tetragonal MoSi$_2$(110) surface (Mo/Si-terminated) containing one H-on-Si point defect at a depth of 4.5 Å, H displaced to one side of the vacant site, energy includes forming the vacancy | rev-vdW-DF2 (remark: this method missed its lab check on pure metals) | E$_{sub}$(H_Si), references ½ H$_2$ gas and solid Si: 2.27 eV